Calculated properties

Task: estimate the r2SCAN+D3(BJ) result for C₂H₆N₁₀S₂ in #2 (6 GPa).
Answer: cell parameter a 5.446 Å, b 5.345 Å, c 6.657 Å, crystal density 2.222 g/cc, average distance from each atom to its closest neighbor 1.248 Å and shortest bond length from N to its first coordination sphere 1.036 Å

Q: What does r2SCANh give for Ca₄Al₂Ge₂AsP in #6 (lattice fixed to that of Sr₄Al₂Ge₂AsP) (remark: doubtful)?
A: The extinction coefficient k at 589 nm is 1.016.

Q: What does DFT-LDA give for intermetallic UCo₃ in #166 (+4.5% (0001) biaxial strain, out-of-plane dimension fixed)?
A: The near-Fermi-level density of states (DOS, window half-width ≈ 0.4 eV) is 1.858 states/eV per atom and the maximum local spin moment is 0.000 Bohr magnetons.

Task: estimate the TM result for Ac₂SeH₄ in #166.
Answer: cell volume per atom 17 Å³/atom